BiNbO4 in C2/c, -1% biaxial strain in the (001) plane | hybrid DFT (HSE06) | a 7.074 Å | b lattice parameter 11.13 Å | c-axis length 5.064 Å | theoretical density 7.817 g/cc | avg. NN distance rNN 1.970 Å | minimum distance from Bi to its nearest neighbors 2.349 Å [experiment: unstrained BiNbO4 (phase not stated): density 7.297 g/cm³ (from XRD lattice parameters)]
CaGe in Cmcm, -3% biaxial strain in the (001) plane | hybrid DFT (HSE06) | D(E) averaged from about 0.2 eV below to about 0.2 eV above EF 0.258 states/eV per atom | avg. Fermi velocity vF 4.458 10⁵ m/s | strain energy per atom 16.65 meV per atom | avg. in-plane stress (+ = tension) -3.808 GPa